Calculated properties

According to DFT (LDA), tetragonal CuPtRhNb (I-4m2) has a calculated energy gap of 0.00 eV. At the DFT (LDA) level, rhombohedral WCu2MgO6 (R3) shows a net spin moment of 0.17 μB/atom. At the PET-MAD-S 1.6 (machine-learned potential) level, Fr2AsIBr4 (I4mm) shows a C44 of 8.25 GPa, a ν_H of 0.312, a longitudinal wave speed c_L in a polycrystal of 2.002 km/s, a transverse wave speed c_T in a polycrystalline solid of 1.047 km/s and a Debye temperature (elastic) of 100.6 K. According to r2SCAN-L, trigonal Sn2TiBa3O9 (P-3m1) has a CBM effective mass of 0.42 m_0. According to DFT-HSE06, CaGaAlS4 (P4/nbm) has a calculated smallest valence-to-conduction band gap at the same k-point of 3.797 eV and a reciprocal of the direction-averaged inverse hole effective mass of 0.756 m_0. At the DFT-PBEsol level, tetragonal GaInMnTe4 (I-4) (in the unit cell of MgInGaTe4) shows a maximum local spin moment of 4.275 Bohr magnetons. According to Stillinger-Weber (force field), monoclinic Zn2Cd2SeS3 (C2) has a lowest zone-center optical phonon frequency (negative if imaginary) of 126.2 1/cm. At the N12 level, tetragonal La2AsTe (P4/mmm) (in the unit cell of La2AsSe) (remark: without LO-TO splitting) shows a maximum zone-center phonon frequency (no LO-TO splitting) of 199 1/cm. Experiment gives Mg (P63/mmc) a band gap of 0 eV (hex, a metal, no gap). According to AM05, hcp Mg (P6_3/mmc) has a calculated energy gap of 0.00 eV. According to PET-OMAD-S (machine-learned potential), CaZn2As2 (P-3m1) (remark: without LO-TO splitting) has a maximum zone-center phonon frequency (no LO-TO splitting) of 216 1/cm. According to DFT-r2SCAN, monoclinic AlGaCu2S2Se2 (C2) has a lowest zone-center optical phonon frequency (negative if imaginary) of 67.12 1/cm. According to PBEsol+DMFT, L12 Pd3Fe (Pm-3m) (under biaxial strain of +3% in the (110) plane) has a maximum long-time d-shell magnetic moment in the paramagnetic phase of 3.033 Bohr magnetons and a largest instantaneous d-shell magnetic moment of 3.128 Bohr magnetons.